DFT results

At the PBE level, InAlPBi (P3m1) shows a D_calc of 5.424 g/cm3, a mean NN distance of 2.616 Å, a lattice parameter along the a axis of 4.288 Å, a c-axis length of 7.340 Å and an avg. NN distance at the Bi site (4 neighbors) of 2.828 Å. At the PBEsol level, wurtzite CdTe (P63mc) shows a D_calc of 5.884 g/cm3, a mean NN distance of 2.801 Å, a lattice parameter along the a axis of 4.569 Å, a c-axis length of 7.494 Å and an avg. NN distance at the Te site (4 neighbors) of 2.802 Å. Measurements on it find a density of 5.9 g/cm³ (wurtzite, 300 K) and a = 4.58, c = 7.5 Å (wurtzite). According to r²SCAN, Mg6TeSO12 (R-3) has a D_calc of 4.029 g/cm3, a mean NN distance of 1.854 Å, a lattice parameter along the a axis of 8.368 Å, a c-axis length of 10.14 Å and an avg. NN distance at the S site (6 neighbors) of 1.697 Å. According to PBE, antiperovskite Co3SnC (Pm-3m) (-2.4% biaxial strain in the (001) plane) has a D_calc of 9.268 g/cm3, a mean NN distance of 2.047 Å, a distance from cobalt to the closest atom in its first coordination shell of 1.875 Å, a maximum distance from Co to its first-shell neighbors of 1.959 Å and an out-of-plane strain normal to (001) of 1.948 %. According to PBEsol, LuPt4P2 (P42/mnm) has a D_calc of 15.28 g/cm3, a mean NN distance of 2.413 Å, a lattice parameter along the a axis of 7.879 Å, a c-axis length of 3.560 Å and an avg. NN distance at the Pt site (9 neighbors) of 2.737 Å. According to PBE, Y4Sb2Se3 (P-43m) has a D_calc of 4.214 g/cm3, a mean NN distance of 2.897 Å, a lattice parameter along the a axis of 6.907 Å and an avg. NN distance at the Se site (4 neighbors) of 2.938 Å. At the PBEsol level, ordered Hf0.25Zr0.75O2 (I-42m) shows a D_calc of 7.284 g/cm3, a mean NN distance of 2.067 Å, a lattice parameter along the a axis of 5.060 Å and a c-axis length of 20.66 Å. According to PBE, InAl2BP4 (P3m1) has a D_calc of 3.171 g/cm3, a mean NN distance of 2.268 Å, a lattice parameter along the a axis of 3.792 Å, a c-axis length of 12.77 Å and an average first-shell bond length around the P site of 2.333 Å.